ZnAl<sub>2</sub>Se<sub>2</sub>Te<sub>2</sub> in C2, substitutional Si on the Al site (Si<sub>Al</sub>) (site 1 of 2), 10% Si doping; PW91 (remark: doubtful: the moment doesn't fit the electron count, so bands are partly filled on this k-mesh); total spin magnetic moment of the cell 0.711 Bohr magnetons; highest spin magnetic moment among all atomic sites 0.115 Bohr magnetons
AlS (aluminum monosulfide), substitutional Ge on the Al site (Ge<sub>Al</sub>) in a sheet, substituted fraction x = 1/18; LDA (remark: doubtful); total spin magnetic moment of the cell 0.000 Bohr magnetons; highest spin magnetic moment among all atomic sites 0.000 Bohr magnetons
PbSnTe2 in R-3m, neutral Sn-on-Te antisite, 28-atom cell; HSE06 (remark: doubtful); total spin magnetic moment of the cell 0.000 Bohr magnetons
CaZnPI in R3m, neutral P monovacancy (V<sub>P</sub>), supercell size: 28 atoms; PBE (remark: doubtful); total spin magnetic moment of the cell 0.335 Bohr magnetons; highest spin magnetic moment among all atomic sites 0.016 Bohr magnetons
ordered Sc<sub>0.5</sub>Al<sub>0.5</sub>N in P3m1, neutral Sc interstitial (Sc<sub>i</sub>), supercell size: 36 atoms; r2SCAN; total spin magnetic moment of the cell 1 Bohr magnetons; highest spin magnetic moment among all atomic sites 0.223 Bohr magnetons
SiO<sub>2</sub> (silica) in P1, substitutional Al on the Si site (Al<sub>Si</sub>) (site 2 of 4), substituted fraction x = 1/8; PBEsol; total spin magnetic moment of the cell 1 Bohr magnetons; highest spin magnetic moment among all atomic sites 0.172 Bohr magnetons
CdSnMoO<sub>6</sub> in P312, neutral O monovacancy (V<sub>O</sub>), supercell size: 27 atoms; PBE (remark: doubtful: the moment doesn't fit the electron count, so bands are partly filled on this k-mesh); total spin magnetic moment of the cell 0.612 Bohr magnetons; highest spin magnetic moment among all atomic sites 0.230 Bohr magnetons
rock-salt strontium sulfide, substitutional N on the S site (N<sub>S</sub>), substituted fraction x = 1/27; r2SCAN; total spin magnetic moment of the cell 1 Bohr magnetons